crystal & method & result \\
\hline
Fm-3m BaO(100) on C2/m AlNbO4(001) & r2SCAN+rVV10 & ideal work of separation 0.903 J m⁻²; shortest nearest-neighbor distance across the interface 1.85 Å; interface dipole -2.24 eV \\
LaPt2 (100) (Fd-3m)/CuAlTe2 (001) (I-42d) stack & r2SCAN+rVV10 & shortest nearest-neighbor distance across the interface 2.45 Å \\